La2MnRu3As4 in P-4m2, no. 115 by DFT (r2SCAN) => formation energy -0.80 eV per atom
Ga6N3P2As in Pmm2, no. 25 by DFT (r2SCAN) => formation energy -0.34 eV per atom
Ru3AlCo3 in R3m, no. 160 by DFT (r2SCAN) (remark: not the ground state; doubtful) => formation energy 0.05 eV per atom
MgSiSe3 in C2/c, no. 15 by SevenNet-l3i5 (machine-learned potential) => formation energy -0.68 eV per atom
TiNi5As in P4/mmm, no. 123 by DFT (r2SCAN) => formation energy -0.35 eV per atom
Sn3Ge3Se2Te4 in Cm, no. 8 by rev-vdW-DF2 => formation energy -0.25 eV per atom
Ba2MnMoO6 in P4/mmm, no. 123 by DFT-PBEsol (remark: doubtful) => formation energy -2.46 eV per atom
C7H3F2As in P21/m by r2SCAN+D3(BJ) => formation energy -0.14 eV per atom